Calculated properties

1. SiSe (space group Pmna): a fit to the RPA's screening (on r²SCAN's bands) inverse range of the screening 1.14 Å⁻¹
2. LiB6 (space group Pm-3m), (111) surface: r2SCAN work function 5.60 eV
3. rock salt YBi: r2SCAN formation energy -1.13 eV per atom [expt.: formation enthalpy -44 kcal/mol (NaCl type)]
4. Sr4Cd3Tl (space group #139): phonons alone in PBEsol, at 300 K mean free path of electrons at 300 K 6.5 nm